DFT results

Calculations on MnNi7As2 [I4/mmm] with a learned potential, on slabs that it relaxed and DFT didn't yield a mean surface energy of the equilibrium shape, from slabs that a learned potential relaxed and DFT didn't of 1.74 J/m², a share of the equilibrium shape on its main form of face, from slabs that a learned potential relaxed and DFT didn't of 18 %, a flatness of the equilibrium shape, from slabs that a learned potential relaxed and DFT didn't of 1.142, an elongation of the equilibrium shape, from slabs that a learned potential relaxed and DFT didn't of 1 and a sphericity of the equilibrium shape, from slabs that a learned potential relaxed and DFT didn't of 0.97.
Calculations on Zn7CaO8 [P3m1, no. 156] with a learned potential, on slabs that it relaxed and DFT didn't yield a mean surface energy of the equilibrium shape, from slabs that a learned potential relaxed and DFT didn't of 1.22 J/m², a share of the equilibrium shape on its main form of face, from slabs that a learned potential relaxed and DFT didn't of 31 %, a flatness of the equilibrium shape, from slabs that a learned potential relaxed and DFT didn't of 1, an elongation of the equilibrium shape, from slabs that a learned potential relaxed and DFT didn't of 1.551 and a sphericity of the equilibrium shape, from slabs that a learned potential relaxed and DFT didn't of 0.93.
With a learned potential, on slabs that it relaxed and DFT didn't, we obtain for CdOsEr2 [P4/mmm, no. 123] a mean surface energy of the equilibrium shape, from slabs that a learned potential relaxed and DFT didn't of 1.46 J/m², a share of the equilibrium shape on its main form of face, from slabs that a learned potential relaxed and DFT didn't of 24 %, a flatness of the equilibrium shape, from slabs that a learned potential relaxed and DFT didn't of 1.387, an elongation of the equilibrium shape, from slabs that a learned potential relaxed and DFT didn't of 1 and a sphericity of the equilibrium shape, from slabs that a learned potential relaxed and DFT didn't of 0.95.
With a learned potential, on slabs that it relaxed and DFT didn't, we obtain for AgTaWO6 [R3] a mean surface energy of the equilibrium shape, from slabs that a learned potential relaxed and DFT didn't of 1.00 J/m², a share of the equilibrium shape on its main form of face, from slabs that a learned potential relaxed and DFT didn't of 43 %, a flatness of the equilibrium shape, from slabs that a learned potential relaxed and DFT didn't of 1.113, an elongation of the equilibrium shape, from slabs that a learned potential relaxed and DFT didn't of 1 and a sphericity of the equilibrium shape, from slabs that a learned potential relaxed and DFT didn't of 0.94.